Calculated properties

Crystal; Symmetry; System; Functional; Formation energy from the elements [eV atom⁻¹]
Ca3Pd2In3Ge; P-62m; -; r²SCAN+D3(BJ)-ATM; -0.67
HfSe5; Cmcm, #63; 2D form, 1 layer; r²SCAN+D3(BJ); -0.69
Fe5Ni6Ge; Immm, #71; -; GGA-PBEsol; -0.11
Ta2AuAl; P4/mmm; -; r²SCAN; -0.20